Simulation summary

Ca<sub>5</sub>LaCu<sub>16</sub>Al<sub>7</sub> in I4mm, #107, H at an interstitial site (H<sub>i</sub>) / BEEF-vdW / change in total magnetic moment of the cell on adding one H atom 0.00 μ_B
NbW in Pm-3m, #221, H at an interstitial site (H<sub>i</sub>) / r2SCAN / change in total magnetic moment of the cell on adding one H atom 0.00 μ_B
Nb3B4 in Immm, interstitial H / r2SCAN / change in total magnetic moment of the cell on adding one H atom 0.00 μ_B
Ni<sub>9</sub>Pt<sub>2</sub>Sb in P-3m1, #164, H at an interstitial site (H<sub>i</sub>) / r2SCAN / change in total magnetic moment of the cell on adding one H atom -0.93 μ_B / decrease in total magnetic moment on adding one H atom 0.93 μ_B